| Crystal | Space group | Case | Method | Remark | ¹⁷O CQ [MHz] | Voronoi spin population of the atom [electrons] |
|---|---|---|---|---|---|---|
| monoclinic hafnium oxide | P21/c | strontium-on-hafnium substitution, charge -1, spin 1/2, about C1 symmetry, nucleus: O with 1 O at 2.09 Å and 4 Hf at 2.18 to 2.43 Å, 2.09 Å from the atom with the most spin | r²SCAN on HSE06 geometries | this charge is never the stable one | -6.07 | 0.399 |